First-principles data

B3LYP-D4/C-PCM with 12 explicit outer waters gives the uncharged aqueous species [Sn(CH2N5)(CH3N5)(OH)] (trigonal pyramidal, singlet, ligand bound by 2 ring N, protonated at ring N; ligand, in any protonation state: 5-aminotetrazolate) a mean bond length from Sn to the ligand's ring N of 2.314 Å, a mean bond length from Sn to hydroxide of 2.096 Å, a number of hydrogen bonds donated to the outer waters of 2 and a number of hydrogen bonds accepted from the outer waters of 4.